Simulation summary

Formula  System  Functional  Remark  Bader charge of the Zr atom [e]  Total Bader charge of the ligands [e]  Outward displacement of the Zr atom [Å]  Length of the Zr atom's shortest bond to the surface [Å]  Number of the Zr atom's remaining bonds to the surface
ZrO2(-111) (monoclinic, fluorinated surface, 18.0 F/nm²)  top Zr atom (originally bonded to 6 F; already out on the surface, 6.4 Å from its lattice site) carrying 1 NH3, 1.33 nm² cell of a rebuilt version of the surface  r2SCAN+rVV10  includes a rearrangement of the surface; the surface has many rebuilt forms, and lower ones may exist; the surface is metastable, as it has a lower form  2.79  0.15  -1.43  2.06  5